First-principles data

4H-SiC (space group P63mc), As on Si's site next to B on C's site, 4H polytype, charge +1, spin 1/2, on the quasi-cubic site of C and the quasi-cubic site of Si, about C1 symmetry, nucleus: As with 3 C at 1.93 Å and 1 B at 1.94 Å, part of the defect, 1.94 Å from the atom with the most spin; DD-PBE0 on HSE06 geometries (remark: probably depends on the cell's size); ⁷⁵As nuclear quadrupole coupling constant -104 MHz; net unpaired spin inside the atomic Voronoi polyhedron 0.000 electrons
rutile GeO2 (space group P42/mnm), As on Ge's site next to As on Ge's site, charge +1, spin 1/2, about C2v symmetry, nucleus: As with 6 O at 1.88 to 2.01 Å, part of the defect and with the most spin; DD-PBE0 on HSE06 geometries (remark: this charge is never the stable one); ⁷⁵As nuclear quadrupole coupling constant -31.2 MHz; net unpaired spin inside the atomic Voronoi polyhedron 0.287 electrons